Calculated properties

* Ce2Ac3UN6 [C2/m]: r2SCAN mean Bader effective charge Q_B of Ce 1.77 e, mean Bader effective charge Q_B of Ac 1.59 e, mean Bader effective charge Q_B of U 2.29 e, mean Bader effective charge Q_B of N -1.77 e
* NbGa [Cmcm]: r2SCAN mean Bader effective charge Q_B of Nb 0.83 e, mean Bader effective charge Q_B of Ga -0.83 e
* NH4PdCl3 [P-4m2]: r2SCAN mean Bader effective charge Q_B of N -1.13 e, mean Bader effective charge Q_B of H 0.49 e, mean Bader effective charge Q_B of Pd 0.81 e, mean Bader effective charge Q_B of Cl -0.55 e
* EuMnOSe [Cmc21]: r2SCAN mean Bader effective charge Q_B of Eu 1.52 e, mean Bader effective charge Q_B of Mn 1.22 e, mean Bader effective charge Q_B of O -1.40 e, mean Bader effective charge Q_B of Se -1.34 e
* CaLaMo2O8 [I-4]: r2SCAN+U mean Bader effective charge Q_B of Ca 1.67 e, mean Bader effective charge Q_B of La 2.25 e, mean Bader effective charge Q_B of Mo 2.67 e, mean Bader effective charge Q_B of O -1.16 e
* Ce2Rh6P [Fm-3m]: r2SCAN mean Bader effective charge Q_B of Ce 1.51 e, mean Bader effective charge Q_B of Rh -0.52 e, mean Bader effective charge Q_B of P 0.07 e
* RbNa2Au3P2 [R-3m]: r2SCAN mean Bader effective charge Q_B of Rb 0.77 e, mean Bader effective charge Q_B of Na 0.85 e, mean Bader effective charge Q_B of Au -0.37 e, mean Bader effective charge Q_B of P -0.68 e
* LaMgZn11 [C2/m]: r2SCAN mean Bader effective charge Q_B of La 1.35 e, mean Bader effective charge Q_B of Mg 1.53 e, mean Bader effective charge Q_B of Zn -0.26 e
* BaAg(SO4)2 [C2/m]: r2SCAN mean Bader effective charge Q_B of Ag 1.19 e, mean Bader effective charge Q_B of Ba 1.74 e, mean Bader effective charge Q_B of S 4.05 e, mean Bader effective charge Q_B of O -1.38 e
* lithia [Fm-3m]: r2SCAN mean Bader effective charge Q_B of Li 0.87 e, mean Bader effective charge Q_B of O -1.73 e
* Y3HfAl8 [R3m]: r2SCAN mean Bader effective charge Q_B of Y 1.38 e, mean Bader effective charge Q_B of Hf 0.86 e, mean Bader effective charge Q_B of Al -0.63 e
* La6RuPdPt2 [R3]: r2SCAN mean Bader effective charge Q_B of La 1.17 e, mean Bader effective charge Q_B of Ru -1.81 e, mean Bader effective charge Q_B of Pd -1.49 e, mean Bader effective charge Q_B of Pt -1.85 e
* protactinium(V) oxide [C2/c]: r2SCAN mean Bader effective charge Q_B of Pa 3.02 e, mean Bader effective charge Q_B of O -1.21 e
* C22H28Cl6O9 [R3m]: r2SCAN+rVV10 mean Bader effective charge Q_B of C 0.30 e, mean Bader effective charge Q_B of H 0.20 e, mean Bader effective charge Q_B of O -1.17 e, mean Bader effective charge Q_B of Cl -0.26 e
* lead uranate [Pbcm]: r2SCAN mean Bader effective charge Q_B of Pb 1.49 e, mean Bader effective charge Q_B of U 3.00 e, mean Bader effective charge Q_B of O -1.12 e
* BaTe2F10 [C2/c]: r2SCAN+rVV10 mean Bader effective charge Q_B of Ba 1.79 e, mean Bader effective charge Q_B of Te 2.79 e, mean Bader effective charge Q_B of F -0.74 e